DFT results

Formula & Space group & System & Method & Surface formation energy [J/m^2] \\
\hline
orthorhombic Sc2TiMn3Si3(001) surface & Amm2 & - & r2SCAN & 1.86 \\
ZnV4S8 & F-43m & (210) surface & r2SCAN & 0.56 \\
orthorhombic NaSbO3(130) surface & Cmcm & - & r2SCAN & 1.03 \\
CaBe2P2 & P-3m1 & (0001) surface & r2SCAN & 0.68 \\